Computed values

At the DFT-r2SCAN level, Sr2La2O5 (P-3m1, No. 164) shows a formation energy from the elements of -3.34 eV atom⁻¹.
At the DFT-r2SCAN level, silver thiogallate (P4_2/mbc, No. 135) shows a formation energy from the elements of -0.57 eV atom⁻¹. In the lab, AgGaS2 (I-42d) shows a formation enthalpy of -302.8 kJ/mol (298 K, EMF).
According to r2SCAN+rVV10, GeNbSbO5 (Cmcm, No. 63) has a formation energy from the elements of -1.96 eV atom⁻¹.
At the r2SCAN+rVV10 level, MgHg3O4 (C2, No. 5) shows a formation energy from the elements of -1.05 eV atom⁻¹.
According to DFT-r2SCAN, WMo (Fd-3m, No. 227) has a formation energy from the elements of 0.00 eV atom⁻¹.
According to r2SCAN+rVV10, RbScO2 (I-42d, No. 122) has a formation energy from the elements of -2.95 eV atom⁻¹.
At the DFT-r2SCAN level, cadmium silicon phosphide (I-42d, No. 122) shows a formation energy from the elements of -0.29 eV atom⁻¹. In experiments on CdSiP2 (I-42d), the formation enthalpy is -108.8 kJ/mol.
According to DFT-r2SCAN, NaBaAlTeO6 (F-43m, No. 216) has a formation energy from the elements of -2.21 eV atom⁻¹.
According to r2SCAN+rVV10, CuInXeBr4 (R-3m, No. 166) has a formation energy from the elements of -0.58 eV atom⁻¹.
According to DFT-r2SCAN, TiNbSn2 (C2) has a formation energy from the elements of -0.25 eV atom⁻¹.
According to r2SCAN+rVV10, CoScVS4 (C2/m, No. 12) has a formation energy from the elements of -1.31 eV atom⁻¹.
According to DFT-r2SCAN, CaSn(CO3)2 (R-3, No. 148) has a formation energy from the elements of -1.87 eV atom⁻¹.
According to DFT-r2SCAN, Mn4CoNi3As4 (P-43m, No. 215) has a formation energy from the elements of -0.37 eV atom⁻¹.
At the r2SCAN+rVV10 level, Rb3NbTe4 (I-43m, No. 217) shows a formation energy from the elements of -0.95 eV atom⁻¹.
According to DFT-r2SCAN, SrTi2Si2 (I4/mmm, No. 139) has a formation energy from the elements of -0.50 eV atom⁻¹.
At the r2SCAN+rVV10 level, Bi2Sc4Se9 (C2/m, No. 12) shows a formation energy from the elements of -1.41 eV atom⁻¹.
At the DFT-r2SCAN level, MoO (P-1) shows a formation energy from the elements of -1.51 eV atom⁻¹.
According to DFT-r2SCAN, Cr2OsO6 (P4_2/mnm, No. 136) has a formation energy from the elements of -1.88 eV atom⁻¹.
At the DFT-r2SCAN level, Sc4N (I-43m, No. 217) shows a formation energy from the elements of -0.78 eV atom⁻¹.
At the DFT-r2SCAN level, GeMoO4 (Cc, No. 9) shows a formation energy from the elements of -1.94 eV atom⁻¹.
At the r2SCAN+U level, CaCrO2 (P4/mmm) shows a formation energy from the elements of -2.58 eV atom⁻¹.
According to r2SCAN+U, RuV2O6 (Pnnm, No. 58) has a formation energy from the elements of -2.05 eV atom⁻¹.
According to DFT-r2SCAN, Al3Si (P2_1/m, No. 11) has a formation energy from the elements of 0.12 eV atom⁻¹.
According to DFT-r2SCAN, lithium peroxide (Immm, No. 71) has a formation energy from the elements of -1.48 eV atom⁻¹. Measurements on Li2O2 (P63/mmc) find a formation enthalpy of -634.3 kJ/mol (298.15 K).